Simulation summary

- amorphous indium gallium zinc oxide with an atomic ratio of In:Ga:Zn = 1:1:4, Zn atom (bonded to 4 O; 2.45 Å from the defect) at interstitial H (charge +1; as a hydroxyl; nearest metals Zn at 2.4 Å, Zn at 2.4 Å, Zn at 2.4 Å, Zn at 2.6 Å and In at 2.7 Å): LAK on r2SCAN geometries (remark: such values missed their lab check; a learned potential made the glass; includes a lasting rearrangement of the glass) zinc-67 quadrupolar coupling C_Q 16.7 MHz
- amorphous GaZnO_x (Ga/Zn = 1/5), Zn atom (bonded to 3 O; to 4 O without the defect; 2.28 Å from the defect) at an O vacancy with one H 2.8 Å away (charge -1; as H on metal; the missing O was bonded to 1 Ga and 2 Zn; the metals nearest to the vacant site are Zn at 1.5 Å, Ga at 1.6 Å, Zn at 1.9 Å, Zn at 3.2 Å and Zn at 3.5 Å): r2SCAN (remark: such values missed their lab check; a learned potential made the glass; metals trap two of the electrons, and in HSE06 such forms are almost never as stable as charge +1) zinc-67 quadrupolar coupling C_Q 45.8 MHz, η_Q 0.48
- amorphous indium gallium zinc oxide with an atomic ratio of In:Ga:Zn = 3:2:1, Zn atom (bonded to 4 O at 1.93 to 2.06 Å), sample 8, generated by quenching, no defect introduced: r2SCAN (remark: such values missed their lab check; a learned potential made the glass) zinc-67 quadrupolar coupling C_Q -19.9 MHz, η_Q 0.52
- amorphous In-Zn oxide (In:Zn = 1:2), Zn atom (neighbours O at 1.88, 1.96 and 2.02 Å; H at 1.68 Å; nearest metal Zn at 2.72 Å; 1.68 Å from the defect) at an O vacancy holding two H (charge +2; as one H on metal and a hydroxyl; the missing O was bonded to 1 In and 3 Zn; nearest metals Zn at 1.7 Å, In at 1.9 Å, Zn at 2.2 Å, Zn at 2.7 Å and In at 3.3 Å): r2SCAN (remark: such values missed their lab check; a learned potential made the glass) zinc-67 quadrupolar coupling C_Q -23.2 MHz, η_Q 0.44
- amorphous InZnO_x (In/Zn = 1/5), Zn atom (bonded to 4 O; 2.49 Å from the defect) at interstitial H (charge -1; as a hydroxyl; nearest metals Zn at 2.3 Å, Zn at 2.5 Å, Zn at 2.5 Å, Zn at 2.5 Å and In at 2.8 Å): r2SCAN (remark: such values missed their lab check; a learned potential made the glass; it may ionize in a larger cell; metals trap two of the electrons, and in HSE06 such forms are almost never as stable as charge +1; includes a lasting rearrangement of the glass; the sign means little, as η is near 1) zinc-67 quadrupolar coupling C_Q 26.9 MHz, η_Q 0.91
- amorphous In-Ga-Zn oxide (In:Ga:Zn = 5:1:6), Zn atom (bonded to 4 O; 3.78 Å from the defect) at an O vacancy holding one H (charge -1; as H on metal; the missing O was bonded to 1 In, 1 Ga and 2 Zn; nearest metals Ga at 1.5 Å, Zn at 1.9 Å, In at 2.0 Å, Zn at 2.7 Å and Zn at 2.8 Å): HSE06 on r2SCAN geometries (remark: such values missed their lab check; a learned potential made the glass; it may ionize in a larger cell; metals trap two of the electrons, and in HSE06 such forms are almost never as stable as charge +1) zinc-67 quadrupolar coupling C_Q -19.9 MHz
- amorphous indium gallium zinc oxide with an atomic ratio of In:Ga:Zn = 2:1:1, Zn atom (bonded to 6 O at 2.07 to 2.21 Å), sample 8, generated by quenching, no defect introduced: HSE06 on r2SCAN geometries (remark: such values missed their lab check; a learned potential made the glass) zinc-67 quadrupolar coupling C_Q 8.4 MHz
- amorphous In-Ga-Zn oxide (In:Ga:Zn = 5:1:3), Zn atom (bonded to 3 O; to 4 O without the defect; 2.59 Å from the defect) at an O vacancy (charge 0; the missing O was bonded to 2 In, 1 Ga and 1 Zn; nearest metals In at 1.7 Å, In at 1.9 Å, Zn at 2.6 Å, Ga at 3.2 Å and Ga at 3.3 Å): r2SCAN (remark: such values missed their lab check; a learned potential made the glass) zinc-67 quadrupolar coupling C_Q 56.9 MHz, η_Q 0.08
- amorphous indium gallium zinc oxide with an atomic ratio of In:Ga:Zn = 1:3:6, Zn atom (bonded to 4 O at 1.95 to 2.05 Å), sample 7, generated by quenching, no defect introduced: HSE06 on r2SCAN geometries (remark: such values missed their lab check; a learned potential made the glass) zinc-67 quadrupolar coupling C_Q 19.1 MHz
- amorphous indium gallium zinc oxide with an atomic ratio of In:Ga:Zn = 2:1:3, Zn atom (bonded to 4 O; 2.08 Å from the defect) at an O vacancy (charge 0; the missing O was bonded to 1 Ga and 2 Zn; nearest metals Ga at 1.4 Å, Zn at 1.5 Å, Zn at 2.1 Å, Zn at 3.1 Å and In at 3.5 Å): r2SCAN (remark: such values missed their lab check; a learned potential made the glass) zinc-67 quadrupolar coupling C_Q 14.9 MHz, η_Q 0.45
- amorphous indium gallium zinc oxide with an atomic ratio of In:Ga:Zn = 1:1:2, Zn atom (bonded to 4 O; 3.40 Å from the defect) at an O vacancy with one H 2.1 Å away (charge -1; as H on metal; the missing O was bonded to 1 Ga and 3 Zn; the metals nearest to the vacant site are Ga at 1.5 Å, Zn at 1.7 Å, Zn at 1.8 Å, Zn at 2.0 Å and Zn at 3.3 Å): r2SCAN (remark: such values missed their lab check; a learned potential made the glass; it may ionize in a larger cell; metals trap two of the electrons, and in HSE06 such forms are almost never as stable as charge +1) zinc-67 quadrupolar coupling C_Q -29.1 MHz, η_Q 0.33
- amorphous Ga-Zn oxide (Ga:Zn = 1:2), Zn atom (bonded to 4 O; 3.96 Å from the defect) at interstitial H (charge +1; as a hydroxyl; nearest metals Zn at 2.2 Å, Ga at 2.5 Å, Zn at 2.5 Å, Zn at 2.9 Å and Ga at 3.0 Å): r2SCAN (remark: such values missed their lab check; a learned potential made the glass; the sign means little, as η is near 1) zinc-67 quadrupolar coupling C_Q -11.2 MHz, η_Q 0.97
- amorphous InZnO_x (In/Zn = 1/1), Zn atom (neighbours O at 1.89, 1.97 and 2.06 Å; H at 1.60 Å; nearest metal Zn at 2.80 Å; 1.6 Å from the defect) at interstitial H (charge -1; as H on metal; nearest metals Zn at 1.6 Å, In at 2.0 Å, Zn at 2.4 Å, Zn at 2.7 Å and Zn at 3.1 Å): r2SCAN (remark: such values missed their lab check; a learned potential made the glass; usually not the lowest form at this charge; includes a lasting rearrangement of the glass; the sign means little, as η is near 1) zinc-67 quadrupolar coupling C_Q -19.0 MHz, η_Q 0.95
- a-InGaZnO4, Zn atom (bonded to 4 O; 3.90 Å from the defect) (the lower in coupling of 2 such) at an O vacancy holding one H (charge -1; as H on metal; the missing O was bonded to 2 In, 1 Ga and 1 Zn; nearest metals In at 1.8 Å, Zn at 1.9 Å, Ga at 2.3 Å, In at 2.6 Å and Zn at 3.0 Å): HSE06 on r2SCAN geometries (remark: such values missed their lab check; a learned potential made the glass; it may ionize in a larger cell; metals trap two of the electrons, and in HSE06 such forms are almost never as stable as charge +1; the sign means little, as η is near 1) zinc-67 quadrupolar coupling C_Q -23.5 MHz
- amorphous indium gallium zinc oxide with an atomic ratio of In:Ga:Zn = 2:3:1, Zn atom (bonded to 4 O; 2.87 Å from the defect) at interstitial H (charge -1; as H on metal; nearest metals Ga at 1.7 Å, In at 2.2 Å, Ga at 2.8 Å, Zn at 2.9 Å and In at 3.0 Å): LAK on r2SCAN geometries (remark: such values missed their lab check; a learned potential made the glass; usually not the lowest form at this charge; includes a lasting rearrangement of the glass) zinc-67 quadrupolar coupling C_Q 17.9 MHz
- amorphous GaZnO_x (Ga/Zn = 2/1), Zn atom (bonded to 4 O at 1.91 to 2.03 Å) (the higher in coupling of 2 such), sample 4, generated by quenching, no defect introduced: HSE06 on r2SCAN geometries (remark: such values missed their lab check; a learned potential made the glass) zinc-67 quadrupolar coupling C_Q 24.2 MHz